Computed values

Formula  Symmetry  Case  Theory  Remark  Result
FrRb2Ag3P2  R-3m  -  DD-r2SCANH  -  theoretical E_gap 2.33 eV
La₂Ru₃Pt  R3̄m, rhombohedral  -  r²SCAN  without LO-TO splitting  maximum zone-center phonon frequency (no LO-TO splitting) 223 cm^-1
Na₂AuCoO₄  Cm, monoclinic  (100) biaxial strain, ε = -0.75%  r²SCAN  -  max. Γ phonon freq. (computed cell) 674.5 cm^-1; largest atomic spin magnetic moment 1.620 Bohr magnetons; strain energy 0.527 meV per atom; mean in-plane normal stress in the tension-positive convention -0.828 GPa
TaMoSe₃Te  P3m1, trigonal  -  rVV10  -  theoretical E_gap 0.00 eV
Cd₂AsI  I4̄2d, tetragonal  under an applied pressure of 1 GPa  optB88-vdW  -  cell volume per atom 34.1 A^3/atom
PdPt₅Ge₃  Amm2, orthorhombic  -  PET-OMat-S (machine-learned potential)  -  elastic-constant Debye temperature T_D 174.5 K
ScZrRh₂  P4/mmm, tetragonal  -  MACE-MPA-0 (machine-learned potential)  -  cell volume per atom 17.4 A^3/atom
BeMg₃SeTeS₂  Cm, monoclinic  +0.8% uniaxial deformation along [010]  HSE06  -  theoretical minimum vertical band gap 3.464 eV
Sr₃SeTe₂  Immm, orthorhombic  -  PBEsol  without LO-TO splitting  maximum zone-center phonon frequency (no LO-TO splitting) 141 cm^-1
In₂Al₅P₃As₄  R3m, rhombohedral  -  vdW-DF3-opt2  -  directionally averaged hole effective mass (harmonic mean) 0.293 m0
LiGaSeS  I2₁2₁2₁, orthorhombic  (001) biaxial strain, ε = -0.75%  PBEsol  -  static dielectric constant 8.3
MgY2Te4  R-3m  -  r2SCAN+D3(BJ)  -  directionally averaged hole effective mass (harmonic mean) 0.626 m0
MgZnHfO4  Cm  -  PBEsol  -  cell volume per atom 12.8 A^3/atom
Ti₄In₂CO  P3̄m1, trigonal  -  r²SCAN  -  formation enthalpy -1.13 eV per atom
Y₃GaN  Pm3̄m, cubic  -  LDA  -  isotropic Poisson ratio (VRH) 0.210; longitudinal acoustic velocity (polycrystalline average) 5.911 km/s; transverse acoustic velocity v_T in polycrystalline form 3.580 km/s; elastic-constant Debye temperature T_D 433.1 K
Mg2PdNi  P4/mmm  -  AM05  without LO-TO splitting  maximum zone-center phonon frequency (no LO-TO splitting) 331 cm^-1